When the lead tin titanium oxide Pb₂SnTiO₆ (#25) (+6.75% shear strain between [100] and [010]) is calculated with DFT (r2SCAN), the conduction-band effective mass is 0.79 mₑ. When the barium lead tin oxide Ba₄PbSn₅O₁₅ (#123) (+6.75% shear strain between [100] and [001]) is calculated with DFT (LDA), the conduction-band effective mass is 0.21 mₑ. We ran DFT-PBEsol on InGa4ScN6 (P3m1) and found that its conduction-band effective mass is 0.18 mₑ. When ScIn4Al3N8 (Pm) is calculated with DFT (r2SCAN), the conduction-band effective mass is 0.21 mₑ. When AlB₇N₈ (#42) is calculated with rev-vdW-DF2, the conduction-band effective mass is 0.91 mₑ. We ran DFT-PBE on monoclinic Rb₂MoO₄ (+3% uniaxial strain along [100], other dimensions held) (remark: doubtful) and found that its conduction-band effective mass is 2.00 mₑ. When the hafnium tungsten oxide HfWO₅ (#25) (+2% biaxial strain in the (001) plane, other dimensions held) is calculated with DFT-PBEsol (remark: doubtful: the gap is so narrow that the bands may be inverted), the conduction-band effective mass is 0.77 mₑ. When ordered Sn₀.₂₅Si₀.₇₅O₂ (#5) (on the lattice of GeSi3O8) is calculated with DFT-PBE, the conduction-band effective mass is 0.72 mₑ. When alpha-SnSe (#62) (+2.25% shear strain between [001] and [100]) is calculated with DFT (LDA), the conduction-band effective mass is 0.14 mₑ. When SiO₂ (#74) (+1.6% biaxial strain in the (100) plane, other dimensions held) is calculated with DFT (r2SCAN), the conduction-band effective mass is 0.61 mₑ. In the lab, SiO2 (amorphous) shows an electron mass of 0.5 m_e (film, tunnelling effective mass, thermally grown thin oxide, Fowler-Nordheim tunnelling). When Si₂N₂O (#36) (+2% uniaxial strain along [100], other dimensions held) is calculated with SCAN, the conduction-band effective mass is 0.45 mₑ. When Cs₃Cl₂Br (#71) (-3.6% uniaxial strain along [100], other dimensions held) is calculated with DFT-PBE, the conduction-band effective mass is 0.40 mₑ. When the magnesium zinc scandium oxide MgZnSc₄O₈ (#216) is calculated with DFT (r2SCAN), the conduction-band effective mass is 0.61 mₑ. We ran DFT-PBE on Ba2ZrSnO6 (P4/mmm) and found that its conduction-band effective mass is 0.39 mₑ. We ran GFN1-xTB (tight binding) on ordered W₀.₇₅Mo₀.₂₅S₂ (#25) (+1.6% biaxial strain in the (010) plane, other dimensions held) and found that its conduction-band effective mass is 0.72 mₑ. We ran DFT (r2SCAN) on the yttrium gallium aluminum nitride YGaAl₂N₄ (#12) (-0.5% uniaxial strain along [100]) and found that its conduction-band effective mass is 0.48 mₑ. We ran DFT-PBE on the potassium bismuth hafnium oxide KBiHf₂O₆ (#25) (remark: doubtful) and found that its conduction-band effective mass is 1.29 mₑ. We ran revPBE on rhombohedral BaTiO3 (R3m) (+3% uniaxial strain along [0001], other dimensions held) and found that its conduction-band effective mass is 1.33 mₑ. In experiments on BaTiO3 (P4mm), the electron mass is 6.5 m_e (n-type). We ran r2SCAN+D3(BJ) on LaYAl2O6 (Imm2) and found that its conduction-band effective mass is 0.78 mₑ. When hexagonal La₂O₃ is calculated with DFT-PBEsol (remark: doubtful), the conduction-band effective mass is 1.28 mₑ. When the calcium hafnium titanium oxide Ca₃HfTiO₇ (#107) is calculated with mBJ, the conduction-band effective mass is 0.92 mₑ. We ran r2SCAN+rVV10 on AlScO3 (Pm-3m) and found that its conduction-band effective mass is 0.63 mₑ. When w-BN is calculated with DFT-PBE, the conduction-band effective mass is 0.42 mₑ. When ZrSi₅N₈ (#82) is calculated with GFN1-xTB (tight binding), the conduction-band effective mass is 4.13 mₑ. When S (#154) is calculated with GLLB-SC, the conduction-band effective mass is 0.72 mₑ. We ran PBE+D4 on Al₄Ga₄P₅As₃ (#8) (remark: doubtful) and found that its conduction-band effective mass is 0.16 mₑ. We ran DFT-PBEsol on rock-salt RbBr and found that its conduction-band effective mass is 0.36 mₑ. When a two-dimensional crystal of indium selenide InSe (-0.75% biaxial strain in its plane) is calculated with DFT-PBE, the conduction-band effective mass is 0.18 mₑ. When the gallium aluminum antimonide Ga₅AlSb₆ (#156) (at 1.5 GPa) is calculated with DFT-PBE, the conduction-band effective mass is 0.02 mₑ. When the cesium strontium bromide CsSrBr₃ (#1) (at 2 GPa) is calculated with PBE+D3(BJ), the conduction-band effective mass is 0.36 mₑ. When a two-dimensional crystal of ordered InTe₀.₅Se₀.₅ is calculated with DFT (r2SCAN), the conduction-band effective mass is 0.19 mₑ. We ran PBE+D3(BJ) on ordered Ge₀.₇₅Si₀.₂₅O₂ (#10) (+0.8% biaxial strain in the (010) plane) and found that its conduction-band effective mass is 0.28 mₑ.